DFT results

With r²SCAN, we obtain for an N dangling bond (backed by two Si) near the interface of Si3N4 on the polar faces of GaN (2.4 Å into the amorphous Si3N4 from interface 2, the N face, (000-1), of GaN against Si3N4, total charge 0, reaction: N• + H2 → N-H + H) (remark: one path at one site in one model; the released atom ends up bonded, not free; not checked against measurements) an energy of the initial state relative to the neutral dangling bond alone and H2 in the gas of 0.36 eV, an energy of the transition state relative to the neutral dangling bond alone and H2 in the gas of 1.27 eV and a reaction energy from separated reactants to separated products of 0.57 eV. With HISS, we obtain for a near-interface Si dangling bond with three O neighbours in SiO$_{2}$/Si(001) (model 3) (3.6 Å into the amorphous SiO2 from interface 2, total charge 0, reaction: Si• + H2 → Si-H + H) (remark: one path at one site in one model; the same calculation in HSE06 missed its lab check) an energy of the initial state relative to the neutral dangling bond alone and H2 in the gas of 0.01 eV, an energy of the transition state relative to the neutral dangling bond alone and H2 in the gas of 0.48 eV, an energy of the final state relative to the neutral dangling bond alone and H2 in the gas of 0.24 eV and a reaction energy from separated reactants to separated products of 0.22 eV. With LC-ωPBE, we obtain for a near-interface Si dangling bond with three C back-bonds at SiO$_{2}$/4H-SiC(1$\bar{1}$00) (0.2 Å into the 4H-SiC from interface 1, total charge 0, reaction: Si• + H2 → Si-H + H) (remark: one path at one site in one model; the same calculation in HSE06 missed its lab check) an energy of the initial state relative to the neutral dangling bond alone and H2 in the gas of 0.05 eV and a reaction energy from separated reactants to separated products of 0.57 eV. Calculations on a near-interface Ge dangling bond with three Ge back-bonds at GeO$_{2}$/Ge(001) in model 2 (2.3 Å into the Ge from interface 1, total charge 0, reaction: Ge• + H2 → Ge-H + H) with RPBE (remark: one path at one site in one model; the released atom ends up bonded, not free; not checked against measurements) yield an energy of the initial state relative to the neutral dangling bond alone and H2 in the gas of 0.40 eV, an energy of the transition state relative to the neutral dangling bond alone and H2 in the gas of 1.44 eV and a reaction energy from separated reactants to separated products of 1.69 eV.